[r2SCAN on HSE06 geometries] c-In2O3, Mg substitutional on In next to a vacancy on the In sublattice, charge -1, spin 1/2, on the In site with 6 O at a mean 2.18 Å and the In site with 6 O at a mean 2.19 Å, about C1 symmetry, nucleus: In with 6 O at 2.11 to 2.47 Å, 2.47 Å from the atom with the most spin (remark: the isotropic part lacks core polarization): isotropic ¹¹⁵In hyperfine coupling a = -43.3 MHz, axial ¹¹⁵In hyperfine coupling b (A∥ = a + 2b) = -0.46 MHz